Computed values

At the DFT-r2SCAN level, a neutral C monovacancy in Ti3NbC2N2 (No. 65) (supercell size: 32 atoms) shows an average outward breathing displacement of the defect's nearest neighbours of 0.066 Å and a maximum displacement of a host atom from its unrelaxed position of 0.079 Å.